Simulation summary

| formula | space group | case | theory | remark | result |
|---|---|---|---|---|---|
| Sc2S | P63mc | neutral vacancy on the scandium sublattice (V_Sc) (site 2 of 2), 24-atom cell | vdW-DF3-opt1 | - | density of states within about 0.4 eV of the Fermi level 0.972 states/eV per atom |
| double perovskite La2NiTiO6 | - | - | r2SCAN+rVV10 | doubtful | mean electron effective mass 1.28 electron masses |
| Ti4W4C5 | R3m | zirconium atom occupying a titanium lattice site (Zr_Ti) (3-fold site), 1 in 8 | GGA-PBEsol | - | substitution energy 0.3 eV |
| CrAl12 | Im-3 | (001) slab, 7.5 Å film | r²SCAN | - | surface energy 1.1 J/m² |